First-principles data

DFT-r2SCAN run on ZrTa3C3As2 (space group P2/m) finished: ρ_calc = 9.98 g/cc, energy above the lowest-energy combination of other phases = 136 meV atom⁻¹, atomization energy per atom = 7.10 eV atom⁻¹, density of states at the Fermi energy = 0.29 per eV per atom
r²SCAN+rVV10 run on C3F4 (space group Pbcn) finished: ρ_calc = 2.34 g/cc, energy above the lowest-energy combination of other phases = 649 meV atom⁻¹, atomization energy per atom = 4.62 eV atom⁻¹
DFT-r2SCAN run on Lu4Ni3Si3I (space group P-6m2) finished: ρ_calc = 8.52 g/cc, energy above the lowest-energy combination of other phases = 23 meV atom⁻¹, atomization energy per atom = 5.12 eV atom⁻¹, density of states at the Fermi energy = 0.26 per eV per atom
DFT-r2SCAN run on VO2F (space group Cc) finished: ρ_calc = 3.49 g/cc, energy above the lowest-energy combination of other phases = 54 meV atom⁻¹, atomization energy per atom = 5.40 eV atom⁻¹